DFT results

Within DFT (r2SCAN), an interstitial O2 molecule in amorphous InGaZnO4 of low density (5.53 g/cm³) (charge -1, as a superoxide ion, with O bonded to Zn at 2.17 Å, and O bonded to Zn at 2.01 Å) (remark: a learned potential made the glass; in a larger cell the conduction band may take its electrons) is found to have a O-O bond length of 1.330 Å, a highest harmonic wavenumber of the defect's atoms, with the host held of 1170 cm-1 and a mean Bader charge of that O of -0.41 e.
O interstitial in an amorphous In-Zn mixed oxide (In:Zn = 5:1 by moles of metal) (charge 0, as a peroxide ion, with O bonded to In at 2.31 Å, In at 2.36 Å, In at 2.42 Å, and O bonded to Zn at 2.06 Å, In at 2.20 Å, In at 2.39 Å) was studied in DFT (r2SCAN) (remark: a learned potential made the glass), where its O-O bond length equals 1.481 Å, its highest harmonic wavenumber of the defect's atoms, with the host held equals 860 cm-1 and its mean Bader charge of that O equals -0.71 e.
interstitial O in amorphous In-Ga-Zn oxide (In:Ga:Zn = 1:3:2) (charge 0, as a peroxide ion, with O bonded to Ga at 1.92 Å, Zn at 2.12 Å, and O bonded to Ga at 1.89 Å, Zn at 2.00 Å) was studied in DFT (r2SCAN) (remark: a learned potential made the glass), where its O-O bond length equals 1.493 Å, its highest harmonic wavenumber of the defect's atoms, with the host held equals 871 cm-1 and its mean Bader charge of that O equals -0.71 e.
Within DFT (r2SCAN), interstitial O<sub>2</sub> in a-InGaZnO with In:Ga:Zn = 2:1:3 (charge 0, as a triplet O2 molecule, with O bonded to Zn at 2.32 Å, and O bonded to Zn at 2.35 Å) (remark: a learned potential made the glass) is found to have a O-O bond length of 1.232 Å, a highest harmonic wavenumber of the defect's atoms, with the host held of 1378 cm-1 and a mean Bader charge of that O of -0.14 e.
Within DFT (r2SCAN), interstitial O<sub>2</sub> in a-InGaZnO with In:Ga:Zn = 3:1:1 (0 charge state, spin-triplet O<sub>2</sub> molecule, neither O coordinated to a metal) (remark: a learned potential made the glass) is found to have a O-O bond length of 1.214 Å, a highest harmonic wavenumber of the defect's atoms, with the host held of 1496 cm-1 and a mean Bader charge of that O of -0.08 e.
Within DFT (r2SCAN), interstitial molecular O<sub>2</sub> in amorphous indium gallium oxide (In:Ga = 3:1) (charge -2, as a peroxide ion, with O bonded to Ga at 1.91 Å, In at 2.41 Å, and O bonded to In at 2.21 Å, In at 2.24 Å) (remark: a learned potential made the glass) is found to have a O-O bond length of 1.487 Å, a highest harmonic wavenumber of the defect's atoms, with the host held of 864 cm-1 and a mean Bader charge of that O of -0.71 e.
Within DFT (r2SCAN), interstitial O<sub>2</sub> in a-InGaZnO with In:Ga:Zn = 10:1:1 (charge 0, as a triplet O2 molecule, with O bonded to Zn at 2.32 Å, and O bonded to no metal) (remark: a learned potential made the glass) is found to have a O-O bond length of 1.216 Å, a highest harmonic wavenumber of the defect's atoms, with the host held of 1487 cm-1 and a mean Bader charge of that O of -0.08 e.
Within DFT (r2SCAN), O interstitial in 5:1:6 (In:Ga:Zn) amorphous In-Ga-Zn oxide (charge 0, as a peroxide ion, with O bonded to Zn at 2.00 Å, In at 2.18 Å, and O bonded to Zn at 2.05 Å, In at 2.20 Å, In at 2.34 Å) (remark: a learned potential made the glass) is found to have a O-O bond length of 1.532 Å, a highest harmonic wavenumber of the defect's atoms, with the host held of 811 cm-1 and a mean Bader charge of that O of -0.72 e.
interstitial O<sub>2</sub> in a-InGaZnO with In:Ga:Zn = 2:3:1 (charge -1, as a superoxide ion, with O bonded to Zn at 2.08 Å, and O bonded to Zn at 2.19 Å, In at 2.27 Å) was studied in DFT (r2SCAN) (remark: a learned potential made the glass), where its O-O bond length equals 1.313 Å, its highest harmonic wavenumber of the defect's atoms, with the host held equals 1216 cm-1 and its mean Bader charge of that O equals -0.39 e.
self-trapped holes (a peroxide at charge +2) in amorphous In-Zn oxide (In:Zn = 1:3) (charge +2, as a peroxide ion, with O bonded to Zn at 1.96 Å, Zn at 2.02 Å, Zn at 2.08 Å, and O bonded to Zn at 2.10 Å, Zn at 2.14 Å, Zn at 2.32 Å) was studied in DFT (r2SCAN) (remark: a learned potential made the glass; the holes would rather be in the valence band), where its O-O bond length equals 1.526 Å, its highest harmonic wavenumber of the defect's atoms, with the host held equals 779 cm-1 and its mean Bader charge of that O equals -0.71 e.
Within DFT (r2SCAN), O interstitial in an amorphous Ga-Zn mixed oxide (Ga:Zn = 5:1 by moles of metal) (charge 0, as a peroxide ion, with O bonded to Ga at 1.87 Å, and O bonded to Ga at 1.87 Å, Ga at 2.11 Å) (remark: a learned potential made the glass) is found to have a O-O bond length of 1.487 Å, a highest harmonic wavenumber of the defect's atoms, with the host held of 899 cm-1 and a mean Bader charge of that O of -0.72 e.
a peroxide defect (q = +2) formed by hole self-trapping in amorphous Ga-Zn oxide with Ga:Zn = 2:1 (charge +2, as a peroxide ion, with O bonded to Ga at 1.96 Å, Zn at 2.22 Å, and O bonded to Ga at 1.94 Å, Ga at 1.96 Å) was studied in DFT (r2SCAN) (remark: a learned potential made the glass), where its O-O bond length equals 1.475 Å, its highest harmonic wavenumber of the defect's atoms, with the host held equals 909 cm-1 and its mean Bader charge of that O equals -0.71 e.
interstitial molecular O<sub>2</sub> in amorphous indium gallium oxide (In:Ga = 1:1) (0 charge state, spin-triplet O<sub>2</sub> molecule, neither O coordinated to a metal) was studied in DFT (r2SCAN) (remark: a learned potential made the glass), where its O-O bond length equals 1.206 Å, its highest harmonic wavenumber of the defect's atoms, with the host held equals 1582 cm-1 and its mean Bader charge of that O equals -0.04 e.
Within DFT (r2SCAN), interstitial O<sub>2</sub> in a-InGaZnO with In:Ga:Zn = 4:2:3 (charge -1, as a superoxide ion, with O bonded to Zn at 2.19 Å, and O bonded to Zn at 2.10 Å, In at 2.40 Å) (remark: a learned potential made the glass) is found to have a O-O bond length of 1.319 Å, a highest harmonic wavenumber of the defect's atoms, with the host held of 1177 cm-1 and a mean Bader charge of that O of -0.41 e.
Within DFT (r2SCAN), interstitial molecular O<sub>2</sub> in amorphous indium zinc oxide (In:Zn = 1:2) (charge 0, as a triplet O2 molecule, with O bonded to Zn at 2.17 Å, Zn at 2.43 Å, and O bonded to no metal) (remark: a learned potential made the glass) is found to have a O-O bond length of 1.227 Å, a highest harmonic wavenumber of the defect's atoms, with the host held of 1393 cm-1 and a mean Bader charge of that O of -0.12 e.
a peroxide-type STH defect (q = +2) in a-InGaZnO (In/Ga/Zn = 2/1/2) (charge +2, as a peroxide ion, with O bonded to Ga at 1.90 Å, Zn at 2.12 Å, and O bonded to Zn at 2.06 Å, Zn at 2.40 Å, In at 2.43 Å) was studied in DFT (r2SCAN) (remark: a learned potential made the glass; the holes would rather be in the valence band), where its O-O bond length equals 1.508 Å, its highest harmonic wavenumber of the defect's atoms, with the host held equals 823 cm-1 and its mean Bader charge of that O equals -0.71 e.
Within DFT (r2SCAN), O interstitial in 1:1:4 (In:Ga:Zn) amorphous In-Ga-Zn oxide (charge 0, as a peroxide ion, with O bonded to Zn at 2.02 Å, Zn at 2.06 Å, In at 2.62 Å, and O bonded to Zn at 2.03 Å, Zn at 2.05 Å, Zn at 2.10 Å) (remark: a learned potential made the glass) is found to have a O-O bond length of 1.493 Å, a highest harmonic wavenumber of the defect's atoms, with the host held of 861 cm-1 and a mean Bader charge of that O of -0.72 e.
interstitial O<sub>2</sub> in a-InGaZnO with In:Ga:Zn = 1:4:1 (charge -2, as a peroxide ion, with O bonded to Ga at 1.92 Å, In at 2.09 Å, and O bonded to Ga at 1.88 Å) was studied in DFT (r2SCAN) (remark: a learned potential made the glass), where its O-O bond length equals 1.456 Å, its highest harmonic wavenumber of the defect's atoms, with the host held equals 950 cm-1 and its mean Bader charge of that O equals -0.71 e.
Within DFT (r2SCAN), interstitial O in amorphous In2O3 (charge 0, as a peroxide ion, with O bonded to In at 2.21 Å, In at 2.45 Å, In at 2.57 Å, and O bonded to In at 2.18 Å, In at 2.23 Å) (remark: a learned potential made the glass) is found to have a O-O bond length of 1.478 Å, a highest harmonic wavenumber of the defect's atoms, with the host held of 872 cm-1 and a mean Bader charge of that O of -0.71 e.
Within DFT (r2SCAN), O interstitial in an amorphous In-Zn mixed oxide (In:Zn = 1:1 by moles of metal) (charge 0, as a peroxide ion, with O bonded to Zn at 2.01 Å, Zn at 2.09 Å, In at 2.22 Å, and O bonded to In at 2.15 Å, In at 2.46 Å) (remark: a learned potential made the glass) is found to have a O-O bond length of 1.483 Å, a highest harmonic wavenumber of the defect's atoms, with the host held of 855 cm-1 and a mean Bader charge of that O of -0.71 e.
Within DFT (r2SCAN), O interstitial in an amorphous In-Zn mixed oxide (In:Zn = 2:1 by moles of metal) (charge 0, as a peroxide ion, with O bonded to In at 2.07 Å, In at 2.37 Å, and O bonded to Zn at 2.02 Å, In at 2.26 Å, In at 2.28 Å) (remark: a learned potential made the glass) is found to have a O-O bond length of 1.475 Å, a highest harmonic wavenumber of the defect's atoms, with the host held of 858 cm-1 and a mean Bader charge of that O of -0.70 e.
Within DFT (r2SCAN), interstitial O<sub>2</sub> in a-InGaZnO with In:Ga:Zn = 5:1:3 (charge 0, as a triplet O2 molecule, with O bonded to Zn at 2.47 Å, In at 2.64 Å, and O bonded to Zn at 2.40 Å) (remark: a learned potential made the glass) is found to have a O-O bond length of 1.227 Å, a highest harmonic wavenumber of the defect's atoms, with the host held of 1387 cm-1 and a mean Bader charge of that O of -0.14 e.
a peroxide-type STH defect (q = +2) in a-InGaZnO (In/Ga/Zn = 4/1/1) (charge +2, as a peroxide ion, with O bonded to Zn at 1.96 Å, Zn at 2.02 Å, and O bonded to Zn at 1.98 Å, In at 2.19 Å) was studied in DFT (r2SCAN) (remark: a learned potential made the glass), where its O-O bond length equals 1.500 Å, its highest harmonic wavenumber of the defect's atoms, with the host held equals 853 cm-1 and its mean Bader charge of that O equals -0.71 e.
Within DFT (r2SCAN), O interstitial in 3:2:1 (In:Ga:Zn) amorphous In-Ga-Zn oxide (charge 0, as a peroxide ion, with O bonded to Ga at 1.91 Å, In at 2.16 Å, and O bonded to Zn at 1.98 Å, Ga at 2.01 Å) (remark: a learned potential made the glass) is found to have a O-O bond length of 1.466 Å, a highest harmonic wavenumber of the defect's atoms, with the host held of 910 cm-1 and a mean Bader charge of that O of -0.71 e.
amorphous Ga<sub>2</sub>O<sub>3</sub> containing one interstitial O<sub>2</sub> molecule (0 charge state, spin-triplet O<sub>2</sub> molecule, neither O coordinated to a metal) was studied in DFT (r2SCAN) (remark: a learned potential made the glass), where its O-O bond length equals 1.208 Å, its highest harmonic wavenumber of the defect's atoms, with the host held equals 1550 cm-1 and its mean Bader charge of that O equals -0.05 e.
O interstitial in an amorphous In-Zn mixed oxide (In:Zn = 1:5 by moles of metal) (charge 0, as a peroxide ion, with O bonded to Zn at 1.96 Å, Zn at 2.01 Å, Zn at 2.17 Å, and O bonded to Zn at 2.05 Å, In at 2.20 Å) was studied in DFT (r2SCAN) (remark: a learned potential made the glass), where its O-O bond length equals 1.520 Å, its highest harmonic wavenumber of the defect's atoms, with the host held equals 819 cm-1 and its mean Bader charge of that O equals -0.72 e.
Within DFT (r2SCAN), a peroxide-type STH defect (q = +2) in a-InGaZnO (In/Ga/Zn = 3/1/2) (charge +2, as a peroxide ion, with O bonded to Ga at 1.89 Å, Zn at 2.24 Å, and O bonded to Zn at 2.05 Å, Zn at 2.14 Å, In at 2.32 Å) (remark: a learned potential made the glass; the holes would rather be in the valence band) is found to have a O-O bond length of 1.500 Å, a highest harmonic wavenumber of the defect's atoms, with the host held of 817 cm-1 and a mean Bader charge of that O of -0.70 e.
Within DFT (r2SCAN), O interstitial in an amorphous Ga-Zn mixed oxide (Ga:Zn = 1:2 by moles of metal) (charge 0, as a peroxide ion, with O bonded to Ga at 1.89 Å, Zn at 1.98 Å, and O bonded to Zn at 1.96 Å, Zn at 1.98 Å) (remark: a learned potential made the glass) is found to have a O-O bond length of 1.498 Å, a highest harmonic wavenumber of the defect's atoms, with the host held of 842 cm-1 and a mean Bader charge of that O of -0.71 e.
Within DFT (r2SCAN), interstitial O in amorphous In-Ga-Zn oxide (In:Ga:Zn = 1:2:1) (charge 0, as a peroxide ion, with O bonded to Ga at 1.91 Å, Ga at 2.11 Å, and O bonded to Ga at 1.95 Å, Zn at 2.03 Å) (remark: a learned potential made the glass) is found to have a O-O bond length of 1.471 Å, a highest harmonic wavenumber of the defect's atoms, with the host held of 889 cm-1 and a mean Bader charge of that O of -0.72 e.